Compound; Symmetry; Theory; Remark; Result
Y3ZrO; Pm-3m, #221; DFT-LDA; without LO-TO splitting; highest zone-center phonon 345 cm⁻¹
Na4AlInI6; C2/m, #12; PET-OMat-S (machine-learned potential); -; "transverse speed of sound in a polycrystal 1.377 km/s; elastic Debye temperature 137.2 K"